compound  space group  case  method  electronic DOS in a window of about ±0.2 eV centered on the Fermi energy [states/eV per atom]
HfPdNi(1 1 0) slab  I4mm  9.3 Å film  r2SCAN  0.590
La7Bi3N2(0 1 0) slab  Cmmm  12.7 Å film  PBEsol  0.818